Calculated properties

- Ag-Al compound Ag₅Al [P6̄2m, no. 189]: DFT-r2SCAN average interband ε₂ between 800 and 2500 nm 35